Relaxed structures from a DFT study of interstitial H near the interface of amorphous Al2O3 on amorphous Si3N4

They can include metastable forms and reference structures, such as a clean host or a free molecule. Learned potentials proposed many of the starting structures, and made any amorphous part.

A periodic cell (Al52HN72O78Si54, charge -1), relaxed in r2SCAN:
257
Lattice="11 0 0 0 11 0 0 0 22.616" pbc="T T T"
Si 0.871 6.215 0.143
Si 5.864 1.118 0.214
N 6.721 2.635 0.165
O 0.044 4.765 0.223
N 4.572 4.803 0.255
N 10.682 1.952 0.445
O 0.064 7.569 0.509
N 0.112 10.25 0.459
N 2.268 3.227 0.75
Si 6.076 4.179 0.724
Si 10.13 8.898 0.721
Al 1.985 9.893 0.776
H 8.354 4.025 0.972
O 8.611 0.5 1.123
Si 3.169 1.746 1.071
Al 8.726 2.295 1.097
N 2.212 6.013 1.153
N 1.958 0.626 1.333
Si 3.175 4.598 1.251
Si 3.32 7.299 1.419
N 6.872 9.118 1.377
Si 0.29 0.671 1.532
N 8.847 6.07 1.605
N 6.091 0.583 1.813
N 2.499 8.669 2.031
Si 7.493 10.654 2.001
N 6.47 4.622 2.321
N 9.489 8.996 2.267
N 4.703 6.966 2.405
Si 8.245 4.633 2.481
Si 5.872 8.309 2.538
N 4.038 1.866 2.55
Si 8.694 7.454 2.606
N 8.903 3.038 2.815
Si 4.903 0.394 3.048
N 3.691 4.465 2.954
N 4.85 9.566 3.15
N 10.923 0.313 3.164
Si 5.137 5.409 3.153
N 7.124 7.439 3.333
Si 3.201 9.277 3.471
Si 9.694 10.124 3.596
Si 3.372 2.933 3.721
N 8.082 10.762 3.652
N 2.85 10.939 3.904
N 1.69 2.495 3.994
N 9.56 7.2 4.016
Si 1.335 0.829 4.068
N 0.409 4.917 4.148
N 8.471 4.958 4.43
Si 8.864 3.116 4.517
N 5.617 0.726 4.555
Si 10.163 5.789 4.678
Si 7.27 6.37 4.686
N 5.718 5.596 4.787
Si 7.221 0.434 4.987
Si 0.718 3.558 5.01
N 2.744 8.787 5.122
N 10.039 9.499 5.172
N 7.685 2.182 5.344
N 4.031 2.794 5.357
Si 9.364 7.944 5.547
N 10.245 2.809 5.571
Si 2.722 10.487 5.601
N 1.168 0.237 5.698
Si 4.898 1.392 5.909
N 7.66 7.455 5.967
N 10.267 6.664 6.212
Si 5.211 5.519 6.415
N 7.206 10.303 6.354
Si 10.877 10.414 6.369
N 1.511 3.715 6.544
Si 2.949 7.819 6.482
N 3.816 0.281 6.627
Si 3.18 3.44 6.709
N 4.637 7.237 6.701
Si 7.18 2.895 6.844
N 9.739 0.496 7.075
N 3.798 4.955 7.067
Si 7.205 8.643 7.066
N 6.037 1.642 7.214
Si 10.038 2.16 7.215
N 1.848 6.721 7.249
N 6.29 4.38 7.281
Si 0.164 6.492 7.58
N 0.451 9.416 7.631
Si 8.355 10.684 7.566
N 8.771 8.994 7.712
N 3.192 8.973 7.84
N 8.619 2.863 7.868
N 3.497 2.523 8.144
Si 3.527 0.83 8.228
Si 0.88 3.914 8.161
Si 4.567 7.991 8.228
Si 2.938 5.829 8.26
N 0.256 2.372 8.514
N 10.693 5.06 8.488
N 6.191 8.414 8.552
Si 10.161 8.854 8.627
Si 1.83 9.642 8.637
N 2.049 0.312 8.834
Si 6.26 1.117 8.851
N 10.683 7.362 8.979
N 7.614 0.056 9.074
Si 6.041 4.071 9.057
N 2.152 4.594 9.096
N 4.764 0.476 9.386
N 3.831 6.882 9.392
Si 8.288 3.239 9.519
N 6.693 2.553 9.611
Si 3.267 3.423 9.616
N 7.513 4.814 9.604
Si 1.192 1.523 9.708
N 4.668 4.311 10.022
Si 10.585 6.032 9.965
N 9.931 9.801 9.977
Si 6.204 8.444 10.289
N 1.616 9.141 10.276
Si 8.398 10.331 10.448
N 2.343 2.44 10.652
Al 3.084 8.124 10.699
O 6.298 6.754 10.849
N 9.35 3.072 10.858
Si 7.672 5.757 10.914
O 9.218 6.213 10.936
N 4.716 9.11 10.856
N 0.29 0.825 11.014
Si 0.309 10.031 10.972
Si 4.59 10.854 10.957
Al 4.571 5.814 11.053
O 0.719 5.914 11.083
N 7.491 9.044 11.198
Si 9.856 1.6 11.598
N 8.673 0.424 11.699
O 3.261 0.101 11.951
O 3.438 6.919 11.955
N 5.686 0.462 12.124
Al 2.648 1.758 12.337
O 7.666 4.99 12.45
O 10.972 9.537 12.428
Al 9.221 4.006 12.463
O 4.963 5.178 12.792
Al 0.937 5.814 12.785
Al 7.357 0.333 12.905
Al 7.302 8.477 12.981
O 3.986 2.79 13.064
O 9.832 2.335 13.218
O 10.554 4.734 13.29
Al 5.353 1.794 13.429
O 1.98 4.458 13.368
Al 4.738 10.273 13.405
Al 4.291 7.293 13.487
O 6.148 7.264 13.471
O 1.43 1.721 13.737
O 1.168 7.214 13.709
Al 9.926 9.745 13.723
Al 6.48 5.511 13.81
O 8.871 8.287 13.82
O 7.089 1.81 13.928
Al 0.619 3.38 13.949
Al 3.685 4.418 13.935
O 3.921 8.897 13.942
O 6.619 9.87 13.881
O 8.74 10.932 14.281
O 4.455 0.635 14.473
O 3.826 6.186 14.781
Al 8.809 1.729 14.892
O 0.283 9.898 14.875
Al 0.891 8.236 15.005
Al 0.981 0.565 15.086
O 5.943 4.278 15.11
O 7.856 5.985 15.059
Al 8.822 7.426 15.421
O 8.753 3.438 15.526
O 3.385 3.672 15.633
Al 7.478 10.281 15.562
O 0.535 3.555 15.722
O 10.485 1.263 15.756
O 10.543 7.457 15.95
O 2.329 0.146 16.126
Al 4.246 0.269 16.194
Al 7.449 4.583 16.159
Al 3.083 6.775 16.235
O 2.187 8.3 16.201
O 8.099 8.788 16.34
O 6.015 10.733 16.363
O 8.155 0.901 16.473
Al 4.941 3.452 16.49
O 1.737 5.68 16.526
Al 10.054 3.63 16.723
Al 1.981 3.934 16.68
O 4.824 1.759 16.933
Al 0.191 6.342 17.176
Al 6.581 1.303 17.303
O 6.752 3.2 17.3
O 9.769 5.292 17.251
Al 2.324 9.732 17.273
Al 9.887 0.889 17.428
O 6.729 5.698 17.481
O 3.987 10.093 17.576
O 4.107 6.855 17.655
O 9.63 2.57 18.074
O 4.5 4.185 18.058
O 9.539 10.238 18.084
Al 5.811 6.978 18.201
Al 8.189 8.985 18.227
O 1.561 3.43 18.315
O 6.342 8.603 18.294
O 0.477 0.827 18.39
O 1.345 9.318 18.625
Al 6.277 4.347 18.694
O 0.975 6.507 18.747
Al 5.371 10.063 18.665
O 6.652 0.308 18.801
O 8.991 7.482 18.785
Al 9.12 5.803 19.329
Al 3.622 6.251 19.297
Al 10.955 10.313 19.299
Al 1.454 1.936 19.437
O 7.883 4.513 19.447
Al 3.973 3.386 19.61
O 10.394 4.618 19.6
O 3.241 1.799 19.722
Al 9.255 3.235 19.752
O 5.353 6.158 19.807
Al 1.105 4.868 19.894
Al 1.289 7.869 19.862
O 2.939 4.814 20.008
O 3.095 7.753 20.026
O 7.963 2.035 20.129
O 5.652 3.442 20.145
O 7.996 9.437 20.079
O 4.493 10.169 20.188
Al 7.863 0.278 20.257
O 10.857 8.8 20.406
O 9.76 0.287 20.481
Al 9.212 8.175 20.602
O 1.385 0.556 20.747
O 0.949 3.172 20.899
Al 3.307 0.358 20.983
Al 7.188 3.34 21.097
O 1.116 6.336 21.148
O 9.068 6.457 21.058
Al 4.109 8.706 21.212
O 5.929 8.081 21.447
O 8.946 3.713 21.572
Al 10.902 0.532 21.727
O 6.747 0.035 21.785
Al 5.371 6.307 21.819
O 2.868 9.769 21.918
O 6.886 5.203 22.163
Al 7.07 9.22 22.176
O 8.876 8.788 22.28
N 4.207 1.214 22.414
Al 8.816 5.334 22.453
O 3.954 7.436 22.507
Si 0.744 3.268 22.569

A periodic cell (Al52HN72O78Si54, charge -1), relaxed in r2SCAN:
257
Lattice="11 0 0 0 11 0 0 0 22.616" pbc="T T T"
Si 5.827 1.179 0.184
N 6.63 2.71 0.159
Si 0.795 3.39 0.167
N 4.5 4.838 0.303
Si 0.861 6.255 0.283
N 10.733 2.02 0.446
N 0.116 10.315 0.355
O 0.054 4.843 0.515
O 0.051 7.611 0.604
Si 6.01 4.221 0.719
Si 10.142 8.978 0.667
Al 1.968 9.934 0.742
Al 8.802 2.399 0.935
O 8.623 0.598 1.097
Si 3.16 1.771 1.106
N 2.252 3.256 1.055
N 2.194 6.066 1.326
N 1.96 0.641 1.381
Si 0.272 0.681 1.425
Si 3.164 4.645 1.354
Si 3.313 7.356 1.444
N 6.898 9.159 1.358
N 8.77 6.074 1.694
N 6.093 0.622 1.779
Si 7.512 10.726 1.947
N 2.49 8.727 2.038
N 9.496 9.055 2.238
N 6.424 4.657 2.348
N 4.711 7.034 2.418
Si 5.871 8.387 2.513
N 4.069 1.899 2.572
Si 8.666 7.549 2.6
N 8.837 3.198 2.692
Si 8.13 4.773 2.651
Si 4.94 0.44 3.026
N 10.908 0.371 3.105
N 3.685 4.538 3.059
N 4.852 9.627 3.136
Si 5.118 5.486 3.178
H 0.946 5.317 3.425
N 7.113 7.538 3.361
Si 3.203 9.339 3.457
Si 9.704 10.184 3.557
N 8.088 10.817 3.621
Si 3.407 2.961 3.73
N 2.848 10.987 3.898
Si 1.335 0.856 3.981
N 1.702 2.541 3.982
N 9.548 7.271 4.017
N 0.351 4.945 4.159
Si 8.835 3.129 4.428
N 8.441 5.017 4.458
N 5.622 0.753 4.551
Si 10.06 5.861 4.706
Si 7.211 6.499 4.716
N 5.711 5.677 4.807
Si 7.223 0.454 4.958
Si 0.75 3.522 5.019
N 2.753 8.846 5.126
N 10.051 9.557 5.146
N 7.687 2.222 5.304
N 4.04 2.817 5.367
N 10.223 2.915 5.514
Si 9.361 8.031 5.573
Si 2.707 10.554 5.582
N 1.157 0.314 5.654
Si 4.904 1.409 5.905
N 7.664 7.509 5.998
N 10.258 6.696 6.206
N 7.209 10.335 6.334
Si 10.888 10.478 6.341
Si 5.208 5.569 6.434
N 1.514 3.771 6.524
Si 2.967 7.887 6.489
N 3.811 0.314 6.626
Si 3.194 3.475 6.709
N 4.646 7.285 6.726
Si 7.175 2.938 6.819
N 9.733 0.563 7.024
N 3.788 4.998 7.058
Si 7.196 8.697 7.09
N 6.052 1.671 7.197
Si 10.028 2.221 7.189
N 1.852 6.771 7.227
N 6.278 4.413 7.274
Si 8.367 10.732 7.532
Si 0.176 6.535 7.574
N 0.456 9.487 7.62
N 8.808 9.038 7.655
N 8.617 2.926 7.835
N 3.199 9.014 7.859
N 3.499 2.562 8.14
Si 3.536 0.865 8.229
Si 0.876 3.964 8.156
Si 2.936 5.877 8.253
Si 4.568 8.033 8.262
N 0.257 2.416 8.468
N 10.688 5.108 8.475
N 6.206 8.444 8.571
Si 10.174 8.905 8.616
Si 1.834 9.688 8.643
N 2.052 0.358 8.824
Si 6.267 1.141 8.838
N 7.614 0.064 9.038
N 10.693 7.408 8.956
Si 6.035 4.095 9.056
N 2.149 4.637 9.079
N 4.774 0.508 9.383
N 3.822 6.907 9.396
Si 8.288 3.287 9.499
N 6.704 2.579 9.589
Si 3.257 3.461 9.611
N 7.499 4.853 9.595
Si 1.182 1.565 9.684
N 4.664 4.333 10.026
Si 10.573 6.088 9.959
N 9.91 9.801 9.988
Si 6.198 8.467 10.313
N 1.601 9.175 10.273
Si 8.38 10.357 10.438
N 2.315 2.493 10.634
Al 3.064 8.141 10.719
N 9.359 3.125 10.821
N 4.694 9.123 10.821
Si 7.666 5.783 10.916
O 9.195 6.287 10.902
O 6.288 6.778 10.866
N 0.256 0.861 10.951
Si 0.296 10.077 10.967
Si 4.576 10.866 10.957
Al 4.568 5.827 11.074
O 0.709 5.976 11.073
N 7.478 9.077 11.228
N 8.619 0.504 11.628
Si 9.834 1.634 11.553
O 3.227 0.146 11.88
O 3.426 6.92 11.962
N 5.677 0.423 12.138
Al 2.654 1.787 12.307
O 7.667 5.005 12.44
Al 9.203 4 12.459
O 10.982 9.661 12.45
O 4.96 5.196 12.825
Al 0.921 5.831 12.781
Al 7.369 0.305 12.892
Al 7.316 8.451 13.01
O 4 2.784 13.055
O 9.825 2.341 13.169
O 10.546 4.738 13.24
O 1.976 4.462 13.329
Al 5.357 1.772 13.44
Al 4.791 10.239 13.441
O 6.168 7.239 13.513
Al 4.296 7.254 13.508
O 1.418 1.714 13.667
O 1.081 7.223 13.731
O 8.891 8.22 13.823
Al 9.941 9.676 13.761
O 7.099 1.79 13.901
Al 0.601 3.37 13.888
Al 3.666 4.416 13.938
Al 6.505 5.485 13.862
O 3.921 8.874 13.884
O 6.608 9.835 13.916
O 8.73 10.875 14.203
O 4.512 0.602 14.492
O 3.777 6.184 14.806
Al 8.795 1.674 14.853
O 0.249 9.821 14.944
Al 0.989 0.519 14.999
O 7.893 5.92 15.088
Al 0.865 8.161 15.11
O 5.988 4.255 15.151
Al 8.827 7.369 15.44
O 8.772 3.363 15.518
O 0.528 3.563 15.637
O 3.408 3.667 15.61
Al 7.417 10.208 15.599
O 10.478 1.203 15.651
O 2.352 0.128 15.999
O 10.52 7.334 16.037
Al 4.214 0.251 16.213
Al 7.517 4.527 16.227
O 2.196 8.319 16.234
Al 3.071 6.784 16.292
O 8.062 8.705 16.332
O 8.126 0.78 16.393
Al 4.963 3.452 16.488
O 5.963 10.598 16.494
Al 1.976 3.884 16.626
O 1.742 5.657 16.633
Al 10.1 3.456 16.715
O 4.91 1.746 16.855
Al 9.942 0.641 17.302
Al 6.627 1.29 17.32
Al 0.144 6.207 17.282
Al 2.168 9.842 17.332
O 6.856 3.149 17.363
O 9.765 5.083 17.374
O 6.777 5.629 17.552
O 4.145 6.807 17.671
O 3.857 10.195 17.654
O 9.671 2.292 17.967
O 0.626 0.409 18.097
O 1.521 3.138 18.105
O 4.565 4.122 18.07
O 9.502 10.069 18.066
Al 5.841 6.909 18.265
O 6.306 8.564 18.299
Al 8.148 8.853 18.258
O 1.296 9.065 18.621
Al 5.369 10.084 18.596
O 6.702 0.345 18.842
Al 6.313 4.255 18.762
O 0.795 6.344 18.904
O 8.899 7.326 18.852
Al 1.376 1.711 19.233
Al 3.627 6.217 19.294
Al 10.96 10.109 19.32
Al 9.131 5.597 19.434
Al 3.957 3.32 19.605
O 3.191 1.75 19.675
O 7.762 4.54 19.737
Al 9.889 2.635 19.75
O 10.366 4.372 19.807
O 2.881 4.766 19.842
O 5.319 6.139 19.875
Al 1.262 7.748 19.912
O 3.071 7.692 20.05
O 7.908 9.346 20.13
O 5.657 3.304 20.168
Al 1.072 4.86 20.156
O 4.52 10.151 20.162
Al 7.908 0.244 20.278
O 8.253 2.026 20.352
O 10.832 8.646 20.448
O 9.747 0.004 20.453
O 1.429 0.329 20.572
Al 9.178 8.096 20.615
Al 3.314 0.344 20.933
Al 7.317 3.348 21.092
O 9.15 6.394 21.127
Al 4.095 8.706 21.189
O 1.281 3.481 21.267
O 1.159 6.333 21.3
Al 10.935 0.849 21.428
O 5.87 8.095 21.489
O 6.734 0.078 21.781
Al 5.308 6.347 21.846
O 2.935 9.791 21.952
Al 7.058 9.243 22.114
O 8.785 3.772 22.319
O 6.817 5.38 22.31
O 8.854 8.736 22.295
N 4.159 1.258 22.408
Al 8.684 5.507 22.55
O 3.883 7.436 22.517

A periodic cell (Al52HN72O78Si54, charge -1), relaxed in r2SCAN:
257
Lattice="11 0 0 0 11 0 0 0 22.616" pbc="T T T"
N 6.608 2.72 0.143
Si 5.83 1.181 0.185
Si 0.807 3.375 0.168
Si 0.802 6.255 0.246
N 4.491 4.851 0.298
N 0.11 10.318 0.358
N 10.745 2.018 0.451
O 0.075 4.833 0.531
O 0.062 7.621 0.611
Si 6.014 4.226 0.717
Si 10.127 8.991 0.675
Al 1.958 9.927 0.744
Al 8.827 2.411 0.953
O 8.629 0.611 1.088
Si 3.169 1.749 1.111
N 2.266 3.245 1.051
N 1.963 0.631 1.359
Si 0.28 0.683 1.442
Si 3.217 4.582 1.374
N 2.154 6.055 1.431
N 6.902 9.178 1.363
Si 3.348 7.394 1.464
N 8.767 6.091 1.673
N 6.105 0.638 1.782
Si 7.524 10.742 1.952
N 2.483 8.723 2.055
N 9.495 9.069 2.241
N 6.439 4.67 2.332
H 1.664 5.937 2.346
N 4.731 7.04 2.407
Si 5.889 8.405 2.527
N 4.07 1.901 2.575
Si 8.67 7.553 2.602
N 8.848 3.205 2.688
Si 8.156 4.783 2.654
Si 4.956 0.454 3.031
N 10.919 0.374 3.116
N 3.715 4.535 3.052
N 4.845 9.639 3.128
Si 5.151 5.489 3.186
N 7.119 7.543 3.365
Si 3.198 9.364 3.476
Si 9.708 10.194 3.57
N 8.095 10.831 3.623
Si 3.395 2.956 3.745
N 2.832 0.002 3.908
Si 1.322 0.886 4.027
N 1.706 2.554 3.993
N 9.55 7.274 4.007
N 0.437 5.008 4.09
Si 8.866 3.156 4.434
N 8.458 5.034 4.439
N 5.632 0.761 4.556
Si 10.19 5.877 4.658
Si 7.26 6.486 4.718
N 5.732 5.687 4.805
Si 7.237 0.476 4.967
Si 0.74 3.632 4.968
N 2.758 8.858 5.132
N 10.052 9.565 5.154
N 7.696 2.243 5.296
N 4.049 2.83 5.369
N 10.249 2.889 5.493
Si 9.379 8.021 5.554
Si 2.708 10.565 5.596
N 1.157 0.319 5.682
Si 4.912 1.424 5.91
N 7.685 7.515 6
N 10.298 6.728 6.187
N 7.221 10.349 6.338
Si 5.218 5.58 6.431
Si 10.884 10.48 6.358
N 1.514 3.793 6.513
Si 2.97 7.893 6.493
N 3.821 0.326 6.628
Si 3.185 3.491 6.702
N 4.654 7.297 6.72
Si 7.191 2.953 6.812
N 9.737 0.569 7.039
N 3.8 5.008 7.058
Si 7.215 8.705 7.089
N 6.065 1.685 7.196
Si 10.046 2.231 7.165
N 1.863 6.785 7.241
N 6.29 4.427 7.269
Si 8.369 10.745 7.546
Si 0.182 6.549 7.569
N 0.458 9.493 7.634
N 8.801 9.057 7.69
N 8.633 2.938 7.825
N 3.207 9.026 7.861
N 3.502 2.574 8.134
Si 0.884 3.976 8.138
Si 3.539 0.88 8.228
Si 2.945 5.884 8.254
Si 4.577 8.043 8.255
N 0.268 2.427 8.462
N 10.695 5.118 8.469
N 6.211 8.456 8.569
Si 10.175 8.911 8.63
Si 1.84 9.697 8.647
N 2.061 0.366 8.829
Si 6.275 1.161 8.84
Si 6.045 4.111 9.05
N 10.695 7.413 8.961
N 7.619 0.085 9.053
N 2.155 4.646 9.078
N 4.78 0.527 9.384
N 3.835 6.918 9.397
Si 8.303 3.302 9.485
N 6.716 2.599 9.586
Si 3.264 3.472 9.607
N 7.511 4.87 9.586
Si 1.187 1.58 9.677
N 4.673 4.344 10.021
Si 10.583 6.088 9.955
N 9.92 9.805 10.008
Si 6.205 8.48 10.31
N 1.611 9.188 10.281
Si 8.388 10.369 10.444
N 2.328 2.498 10.633
Al 3.075 8.153 10.715
N 9.366 3.134 10.817
N 4.704 9.138 10.831
Si 7.673 5.793 10.912
O 9.209 6.278 10.914
O 6.296 6.791 10.869
N 0.266 0.877 10.952
Si 0.309 10.092 10.975
Si 4.586 10.882 10.952
Al 4.573 5.839 11.065
O 0.717 5.974 11.073
N 7.483 9.089 11.23
N 8.632 0.511 11.642
Si 9.842 1.646 11.553
O 3.244 0.148 11.903
O 3.433 6.933 11.961
N 5.684 0.444 12.134
Al 2.653 1.794 12.307
Al 9.209 4.02 12.445
O 7.665 5.011 12.438
O 0.011 9.693 12.469
O 4.958 5.202 12.824
Al 0.92 5.835 12.78
Al 7.369 0.312 12.892
Al 7.309 8.461 13.007
O 3.999 2.79 13.062
O 9.831 2.357 13.173
O 1.97 4.465 13.336
O 10.542 4.752 13.251
Al 5.36 1.782 13.439
Al 4.767 10.255 13.419
O 6.167 7.246 13.518
Al 4.297 7.265 13.508
O 1.417 1.72 13.673
O 1.08 7.226 13.735
O 8.889 8.229 13.82
Al 9.94 9.687 13.756
O 7.101 1.796 13.911
Al 0.59 3.375 13.892
Al 3.662 4.421 13.934
Al 6.501 5.489 13.852
O 3.922 8.883 13.898
O 6.601 9.845 13.912
O 8.727 10.88 14.211
O 4.515 0.61 14.491
O 3.774 6.188 14.801
Al 8.793 1.682 14.851
Al 0.983 0.522 14.995
O 0.235 9.823 14.961
O 5.982 4.257 15.15
O 7.888 5.923 15.088
Al 0.856 8.164 15.109
Al 8.822 7.375 15.431
O 8.77 3.368 15.527
O 0.522 3.571 15.648
O 3.402 3.672 15.613
Al 7.412 10.212 15.591
O 10.475 1.211 15.655
O 2.347 0.13 15.996
O 10.514 7.33 16.039
Al 4.212 0.251 16.207
Al 7.507 4.527 16.217
O 2.189 8.318 16.233
Al 3.069 6.787 16.282
O 8.057 8.707 16.333
O 8.125 0.78 16.399
Al 4.957 3.45 16.484
O 5.962 10.601 16.5
Al 1.972 3.886 16.632
O 1.745 5.661 16.647
Al 10.093 3.458 16.723
O 4.901 1.746 16.864
Al 9.93 0.642 17.3
Al 6.621 1.284 17.32
Al 0.142 6.208 17.282
Al 2.163 9.842 17.321
O 6.852 3.144 17.358
O 9.767 5.084 17.4
O 6.779 5.626 17.555
O 3.851 10.192 17.65
O 4.148 6.807 17.66
O 9.67 2.292 17.975
O 0.617 0.411 18.099
O 1.523 3.153 18.126
O 4.566 4.129 18.067
O 9.49 10.072 18.079
Al 5.84 6.907 18.259
O 6.302 8.562 18.302
Al 8.141 8.85 18.253
O 1.28 9.063 18.606
Al 5.361 10.082 18.593
O 6.695 0.342 18.848
Al 6.321 4.244 18.753
O 0.782 6.335 18.915
O 8.895 7.328 18.857
Al 1.371 1.705 19.237
Al 3.627 6.211 19.276
Al 10.954 10.112 19.321
Al 9.14 5.588 19.422
Al 3.959 3.312 19.593
O 3.187 1.743 19.679
O 7.763 4.539 19.738
Al 9.891 2.623 19.759
O 10.367 4.361 19.823
O 2.89 4.764 19.844
O 5.311 6.158 19.881
Al 1.26 7.755 19.887
O 3.061 7.688 20.029
Al 1.08 4.834 20.136
O 5.657 3.302 20.159
O 7.884 9.331 20.152
O 4.508 10.136 20.161
Al 7.901 0.238 20.284
O 8.253 2.02 20.356
O 10.835 8.639 20.451
O 9.739 10.991 20.464
O 1.425 0.312 20.57
Al 9.175 8.093 20.615
Al 3.313 0.337 20.936
Al 7.316 3.342 21.089
O 9.165 6.388 21.127
Al 4.065 8.693 21.184
O 1.292 3.477 21.27
O 1.201 6.313 21.31
Al 10.934 0.826 21.444
O 5.809 8.096 21.558
O 6.73 0.077 21.782
Al 5.282 6.336 21.834
O 2.929 9.777 21.959
Al 7.045 9.244 22.122
O 8.777 3.781 22.328
O 6.796 5.386 22.291
O 8.851 8.723 22.299
N 4.162 1.244 22.409
Al 8.642 5.517 22.542
O 3.763 7.369 22.502
